Formula, System, Method, Remark, Mean length of the N-Ti bonds to the surface [Å], Mean length of the C-Ti bonds to the surface [Å], Mean Bader charge of a molecule's largest adsorbed fragment [e], Change in the cell's dipole moment from the uninhibited surface (positive if its positive end points outward) [e Å]
bare (100) face of TiN, "full inhibitor layer of N,N-dimethylaniline (bound by PhNMe2 → C8H10N* + ½ H2), 1.78 nm² slab cell, inhibitor loading 2.2 molecules/nm²", r2SCAN+rVV10, its electronic state is in doubt, 2.40, 2.22, -0.63, -0.22